Computed values

the reaction WCl* + H* → W* + HCl* on W(110) by rev-vdW-DF2 (remark: this method puts whole depositions too far uphill) -> reaction energy (each species adsorbed separately) 2.34 eV